## Heusler LuPd2Sn
r²SCAN + Boltzmann transport with electron-phonon scattering results
remark: this method missed its lab check on Hall coefficients for a constant mean free path
ordinary Hall effect (OHE) coefficient at 295 K (weak field, negative for electrons): 5.93 ×10⁻¹⁰ m³/C
295 K carrier Hall mobility (phonon scattering only): 14 cm² V⁻¹ s⁻¹

## CaAuBi (No. 186), r²SCAN geometry
LAK + Boltzmann transport with a constant relaxation time results
remark: the same calculation in r2SCAN missed its lab check on Hall coefficients for a constant mean free path; without dispersion, so weakly bound layers or chains may lie too far apart; its Fermi surface is small, so slight doping could change this greatly; the mean Hall coefficient's sign depends on the scattering that is assumed; so anisotropic that a polycrystal's value can lie far from the mean
ordinary R_H at 295 K (H ∥ a, low-field limit, negative if electron-like): 30.8 ×10⁻¹⁰ m³/C
295 K low-field ordinary Hall coefficient (B along c, electrons negative, holes positive): -177 ×10⁻¹⁰ m³/C
direction-averaged initial slope dρ_H/dB of the ordinary Hall resistivity at 295 K (negative if electron-like): -38.5 ×10⁻¹⁰ m³/C

## BaIr2In9 (No. 191), r²SCAN geometry
r²SCAN + Boltzmann transport with a constant mean free path results
remark: this method missed its lab check
ordinary R_H at 295 K (H ∥ a, low-field limit, negative if electron-like): 14.4 ×10⁻¹⁰ m³/C
295 K low-field ordinary Hall coefficient (B along c, electrons negative, holes positive): 5.43 ×10⁻¹⁰ m³/C
direction-averaged initial slope dρ_H/dB of the ordinary Hall resistivity at 295 K (negative if electron-like): 11.4 ×10⁻¹⁰ m³/C

## A15 Zr3Au, r²SCAN geometry
r²SCAN with spin–orbit coupling + Boltzmann transport with a constant mean free path results
remark: the same calculation in r2SCAN missed its lab check; the mean Hall coefficient's sign depends on the scattering that is assumed
ordinary Hall effect (OHE) coefficient at 295 K (weak field, negative for electrons): 0.196 ×10⁻¹⁰ m³/C